We ran r2SCAN on interstitial Ni in RuSi (space group Pm-3m) (remark: not checked against measurements) and found that its dissolution energy of Ni, referenced to bulk Ni is 5.71 eV. We ran r2SCAN on an excess Au atom in non-crystalline Al$_2$O$_3$ (charge 0, mean over cells' lowest sites) (remark: not checked against measurements; a learned potential made the glass) and found that its dissolution energy relative to bulk Au is 2.89 eV and its solution energy relative to a free Au atom is -0.54 eV. When O bound to the N vacancy in Nb$_2$N (space group P$\bar{3}$1m) (the lowest of the inequivalent N sites, O next to 6 Nb, including the vacancy's formation, O taken from O2 gas, removed N referred to the pure element) is calculated with PBEsol on rescaled r2SCAN geometries (remark: not checked against measurements), the E$_{sol}$ (no ZPE) is -0.55 eV and the energy of solution corrected for zero-point vibrations using r2SCAN frequencies is -0.52 eV. We ran r2SCAN+rVV10 on r2SCAN geometries on an extra Mo atom in amorphous CaMgSi2O6 (charge +2, Fermi level at mid-gap, mean over cells' lowest sites) (remark: not checked against measurements; a learned potential made the glass) and found that its dissolution energy relative to bulk Mo is 1.86 eV and its solution energy relative to a free Mo atom is -4.13 eV. We ran PBEsol on r2SCAN geometries on silver replacing molybdenum in Mo$_3$Al (space group Pm$\bar{3}$n) (remark: not checked against measurements) and found that its defect formation energy of dissolved Ag, chemical potentials fixed by bulk Ag and bulk Mo is 2.36 eV. We ran r2SCAN+rVV10 on rescaled r2SCAN geometries on F bound to the C vacancy in Ta$_2$C (space group P$\bar{3}$m1) (F next to 6 Ta, including the vacancy's formation, F taken from HF with release of H2, removed C referred to the pure element) (remark: not checked against measurements) and found that its E$_{sol}$ (no ZPE) is 4.34 eV and its energy of solution corrected for zero-point vibrations using r2SCAN frequencies is 4.27 eV. We ran r2SCAN on beryllium replacing silicon in Pd$_2$Si (space group P$\bar{6}$2m) (the lowest of the inequivalent sites) (remark: not checked against measurements) and found that its defect formation energy of dissolved Be, chemical potentials fixed by bulk Be and bulk Si is 0.73 eV. When H bound to the C vacancy in Ti$_3$SiC$_2$ (space group P6$_3$/mmc) (H next to 6 Ti, including the vacancy's formation, H taken from H2 gas, removed C referred to the pure element) is calculated with r2SCAN (remark: not checked against measurements), the E$_{sol}$ (no ZPE) is 1.82 eV and the E$_{sol}$ (with ZPE) is 1.84 eV. We ran PBEsol on r2SCAN geometries on nickel replacing nitrogen in Ta$_4$N$_5$ (space group I4/m) (the lowest of the inequivalent sites, rich limits set by the pure elements or spontaneous vacancies, ignoring other compounds) (remark: not checked against measurements) and found that its heat of solution of bulk nickel at the Ta-rich limit is 0.84 eV and its heat of solution of bulk nickel at the N-rich limit is 3.11 eV. When Sc on Mo's site in MoSi2 (space group I4/mmm) is calculated with PBEsol on r2SCAN geometries (remark: not checked against measurements; may not be converged with the cell's size), the defect formation energy of dissolved Sc, chemical potentials fixed by bulk Sc and bulk Mo is 1.59 eV. We ran RPBE on r2SCAN geometries on silicon replacing niobium in NbAl$_3$ (space group I4/mmm) (remark: not checked against measurements) and found that its defect formation energy of dissolved Si, chemical potentials fixed by bulk Si and bulk Nb is 3.76 eV. When an excess Mo atom in non-crystalline MgAl$_2$O$_4$ (charge +3, Fermi level at mid-gap, mean over cells' lowest sites) is calculated with PBEsol on r2SCAN geometries (remark: not checked against measurements; a learned potential made the glass), the dissolution energy relative to bulk Mo is 3.19 eV and the solution energy relative to a free Mo atom is -3.93 eV. We ran RPBE on r2SCAN geometries on an excess Mg atom in non-crystalline Ta$_{40}$W$_{35}$Si$_{25}$ (relaxed from the largest voids, mean over sites) (remark: not checked against measurements; a learned potential made the glass; the glass settled further at some sites) and found that its dissolution energy relative to bulk Mg is 2.01 eV. When niobium replacing tungsten in WSi$_2$ (space group I4/mmm) is calculated with r2SCAN (remark: not checked against measurements; may not be converged with the cell's size), the defect formation energy of dissolved Nb, chemical potentials fixed by bulk Nb and bulk W is -0.48 eV. We ran RPBE on rescaled r2SCAN geometries on Cl trapped at a vacancy of V in VN (space group P-6m2) (Cl next to 6 N and 3 V, including the vacancy's formation, Cl taken from HCl with release of H2, removed V referred to the pure element) (remark: not checked against measurements) and found that its E$_{sol}$ (no ZPE) is 10.03 eV and its energy of solution corrected for zero-point vibrations using r2SCAN frequencies is 10.03 eV. We ran PBEsol on r2SCAN geometries on an excess Hf atom in non-crystalline MoN (relaxed from the largest voids, mean over sites) (remark: not checked against measurements; a learned potential made the glass) and found that its dissolution energy relative to bulk Hf is -2.32 eV. When vanadium replacing aluminum in OsAl (space group Pm$\bar{3}$m) (rich limits set by the pure elements or spontaneous vacancies, ignoring other compounds) is calculated with r2SCAN (remark: not checked against measurements), the heat of solution of bulk vanadium at the Os-rich limit is -1.43 eV and the heat of solution of bulk vanadium at the Al-rich limit is -0.54 eV. When one N2 molecule in a-HfAl$_2$O$_5$ (at one cell's lowest site, centred 0.98 Å from the nearest atom of the undisturbed glass, closest contact N to Hf 2.36 Å) is calculated with r2SCAN on r2SCAN+rVV10 geometries (remark: not checked against measurements; a learned potential made the glass; bonds of the glass change; for the intact gas, which may also react with the glass), the binding energy of the dissolved species in the host (free gas as zero, negative if bound) is 1.20 eV. When chromium replacing iridium in IrSi (space group Pnma) is calculated with PBEsol on r2SCAN geometries (remark: not checked against measurements), the defect formation energy of dissolved Cr, chemical potentials fixed by bulk Cr and bulk Ir is 1.12 eV. We ran HSE06 on r2SCAN geometries on amorphous SiBCN with 8% H and one added Ag atom (charge -1, Fermi level at mid-gap, mean over cells' lowest sites) (remark: not checked against measurements; the glass is a bond-switching model; the guest binds to a flaw of the glass in some cells) and found that its solution energy relative to a free Ag atom is -1.40 eV. We ran RPBE on r2SCAN geometries on Zn on Nb's site in NbN (space group P-6m2) (remark: not checked against measurements) and found that its defect formation energy of dissolved Zn, chemical potentials fixed by bulk Zn and bulk Nb is 3.86 eV. When the niobium interstitial in Mo$_2$C (space group Pbcn) is calculated with RPBE on r2SCAN geometries (remark: not checked against measurements; it pushes an atom of Mo off its site), the dissolution energy of Nb, referenced to bulk Nb is 5.03 eV. When interstitial H in TaSi2 (space group P6222) (most stable site, H next to 2 Si and 2 Ta, H taken from H2 gas) is calculated with PBEsol on rescaled r2SCAN geometries (remark: not checked against measurements), the E$_{sol}$ (no ZPE) is 0.79 eV and the energy of solution corrected for zero-point vibrations using r2SCAN frequencies is 0.86 eV. We ran r2SCAN+rVV10 on r2SCAN geometries on an excess W atom in non-crystalline Si$_3$N$_4$ (charge +1, Fermi level at mid-gap, mean over cells' lowest sites) (remark: not checked against measurements; a learned potential made the glass; the guest binds to a flaw of the glass in some cells; the glass settled further in some cells) and found that its dissolution energy relative to bulk W is 3.44 eV and its solution energy relative to a free W atom is -4.92 eV.